DFT results

Formula, Symmetry, Theory, Remark, Result, experiment
V(110) on MgF2(100) (rutile structure), -, r2SCAN+rVV10 with HSE06 band edges, -, electron barrier 2.56 eV, -
cubic BaSe(100)/cubic MgSe2(100) heterojunction, -, r2SCAN+rVV10 with HSE06 band edges, -, valence offset (film less substrate) -0.273 eV; conduction offset (film less substrate) -0.271 eV, -
"cubic TiPtGe(110) covered by face-centered cubic Pt(111), lattice match 2", -, r2SCAN+rVV10, this method failed a lab check: work of separation, work of separation 4.46 J/m², -
"cubic PbSe(100) covered by cubic RuAl(100), lattice match 2", -, r2SCAN+rVV10, this method failed a lab check: work of separation, work of separation 3.04 J/m², -
tetragonal Nb3B2(100)/monoclinic La2SiO5(010) Schottky contact, -, r2SCAN+rVV10 with HSE06 band edges, this method failed a lab check: a barrier's change between two metals on one substrate, electron barrier 1.73 eV; hole barrier 4.51 eV, -
"CdTe/MgTe heterostructure, (001) orientation, at the in-plane lattice constant of MgTe", -, HSE06 + spin-orbit coupling, -, electron barrier from the first layer into the second 1.01 eV; hole barrier from the first layer into the second 0.731 eV; calculated first layer's gap 1.26 eV; calculated second layer's gap 3.00 eV, -
"hexagonal CuI(10-10)/cubic SrSe(100) heterojunction, lattice match 2", -, r2SCAN+rVV10 with HSE06 band edges, -, valence offset (film less substrate) 1.13 eV; conduction offset (film less substrate) 0.779 eV, -
monolayer InOCl stacked on monolayer GaS, -, HSE06 with r2SCAN's spin-orbit shift, -, calculated lower sheet's gap 3.30 eV; calculated upper sheet's gap 4.25 eV, -
P42/mnm CoF2(100) on P4/nmm LiOH(001), -, r2SCAN+rVV10, -, work of separation 0.170 J/m²; shortest distance across 1.90 Å; interface dipole 0.345 eV, -
monoclinic Zn2V2O7(021) covered by cubic VH2(111), -, r2SCAN+rVV10, -, shortest distance across 1.86 Å; interface dipole -1.11 eV, -
chalcopyrite MgGeAs2(001) covered by cubic TiN(100), -, r2SCAN+rVV10, this method failed a lab check: work of separation, work of separation 1.10 J/m², -
monolayer GeI2 stacked on monolayer PdS2, -, r2SCAN+rVV10, -, binding energy 12.3 meV/Å²; spacing 3.45 Å; interface dipole -0.0666 eV, -
cubic AlP(110) covered by α-CaF2(110), -, r2SCAN+rVV10, -, work of separation 1.26 J/m²; shortest distance across 1.82 Å; interface dipole -3.14 eV, -
Fm-3m MgS(100) on Pbcm TlF(100), -, r2SCAN+rVV10 with HSE06 band edges, -, valence offset (film less substrate) 1.40 eV; conduction offset (film less substrate) 1.73 eV, -
orthorhombic CaB2O4(101) covered by cubic CoSi(100), -, r2SCAN+rVV10, this method failed a lab check: work of separation, work of separation 0.944 J/m², -
ZB gallium arsenide, -, "HSE06 with spin-orbit coupling where it matters, averaged at 300 K, over all directions", -, mean hole mass in HSE06 0.38 mₑ, hole mass 0.5 m_e (averaged)
"tetragonal CuGaSe2(101) covered by orthorhombic Sr2Nb2O7(010), lattice match 2", -, r2SCAN+rVV10, -, work of separation 0.338 J/m²; shortest distance across 1.96 Å; interface dipole -0.397 eV, -
tetragonal CuInSe2(110) covered by trigonal CdAs2O6(10-11), -, r2SCAN+rVV10, -, work of separation 0.468 J/m²; shortest distance across 2.11 Å; interface dipole 0.683 eV, -
monolayer PtSSe stacked on monolayer WTeSe, -, r2SCAN+rVV10, -, binding energy 16.1 meV/Å²; spacing 3.50 Å; interface dipole 0.0115 eV, -
a-Al0.9Ta0.1O1.6/GaN interface, -, r2SCAN with hybrid band edges, a learned potential made the glass, hole barrier 1.54 eV, -
face-centered cubic Rh(111) covered by cubic Ir(111), -, r2SCAN+rVV10, -, work of separation 5.68 J/m²; shortest distance across 2.68 Å; contact potential 0.407 eV, -
Fm-3m Ag(110) on P21/m HfS3(001), -, r2SCAN+rVV10, this method failed a lab check: work of separation, work of separation 0.906 J/m², -
Fm-3m GdSb(100) on P63mc BeO(10-10), -, r2SCAN+rVV10 with HSE06 band edges, this method failed a lab check: a barrier's change between two metals on one substrate; 4f levels left out, electron barrier 4.71 eV; hole barrier 4.89 eV, -
"orthorhombic TiSi(110)/monoclinic HfSe3(10-1) Schottky contact, lattice match 2", -, r2SCAN+rVV10 with HSE06 band edges, this method failed a lab check: a barrier's change between two metals on one substrate, electron barrier 0.811 eV; hole barrier 0.0154 eV, -
wurtsalt ZrZnN2, P3m1, DFT (r2SCAN), -, density 6.24 g/cm³; energy above competing phases -57 meV/atom; cohesive energy 5.31 eV/atom, -
"β-TeO3(01-12) covered by 3C-Ag(111), lattice match 4", -, r2SCAN+rVV10, this method failed a lab check: work of separation, work of separation 2.44 J/m², -
Ir(001) on top of LiNbO3(11−20) (lithium niobate type), -, r2SCAN+rVV10, -, spacing 1.51 Å, -
hexagonal Ru(0001) covered by orthorhombic TiSi(001), -, r2SCAN+rVV10, -, work of separation 4.34 J/m²; shortest distance across 2.34 Å; contact potential -1.20 eV, -
"GaAs/Al0.6875Ga0.3125As0.6875Sb0.3125 heterostructure, (001) orientation, at the in-plane lattice constant of GaAs", -, HSE06 + spin-orbit coupling, -, electron barrier from the first layer into the second 0.160 eV; hole barrier from the first layer into the second -0.112 eV; calculated first layer's gap 1.30 eV; calculated second layer's gap 1.35 eV, -
hexagonal CdS(0001)A covered by CsCl-type YbPd(111), -, r2SCAN+rVV10, -, shortest distance across 2.40 Å; interface dipole -1.05 eV, -
tetragonal ZnSnAs2(110) covered by trigonal Ti2O(01-11), -, r2SCAN+rVV10, this method failed a lab check: work of separation, work of separation 1.90 J/m², -
Fm-3m CdO(100) on P-43m Cu3NbS4(100), -, r2SCAN+rVV10 with HSE06 band edges, -, valence offset (film less substrate) -0.0240 eV; conduction offset (film less substrate) -1.72 eV, -